Computed values

r2SCAN+U predicts that TiVO<sub>3</sub> (R3c, #161) has a modulus of rigidity (G) of 82.7 GPa, an E-modulus of 217 GPa, a Poisson coefficient of 0.31, a theoretical density of 4.69 g/cc, a B of 195 GPa and an A<sub>U</sub> of 0.03. r²SCAN gives Hf<sub>2</sub>In<sub>4</sub>Ga (P4/mbm, #127) a Hf 5d projected DOS at the Fermi level (states/eV per Hf atom) of 0.82, an In 5s projected DOS at the Fermi level (states/eV per In atom) of 0.014, an In 5p projected DOS at the Fermi level (states/eV per In atom) of 0.19, a Ga 4s projected DOS at the Fermi level (states/eV per Ga atom) of 0.011 and a Ga 4p projected DOS at the Fermi level (states/eV per Ga atom) of 0.19.